DFT (r2SCAN) gives triclinic Ba4Sn3GeO12 (P1) (remark: doubtful: the cell and its end members may not have kept one structure) an energy relative to the composition-weighted average of BaGeO3 and BaSnO3 in their P212121 forms of 12.70 meV/atom.